Computed values

With HSE06@PBE, we obtain for tetragonal ordered W0.5Mo0.5O3 [P4mm, #99] (biaxially strained by -2.4% in the (001) plane, cell otherwise fixed) a calculated smallest direct gap of 1.820 eV.